- Ti4Pt2In5 (space group No. 10): r2SCAN average net Bader charge per Ti atom 1.27 e, average net Bader charge per Pt atom -1.56 e, average net Bader charge per In atom -0.39 e
- CaLaPuO6 (space group No. 163): HSE06 calculated minimum direct energy gap 3.23 eV
- Rb2NaInSb2 (space group No. 72): r2SCAN+rVV10 energy above the hull (EAH) 0.0 meV/atom, cohesive energy 2.45 eV per atom, D_calc 4.24 g/cm³, formation energy with SOC -0.615 eV per atom
- CsLiCrO4 (space group P21/c): r2SCAN energy offset between the first and second valence bands 0.00 eV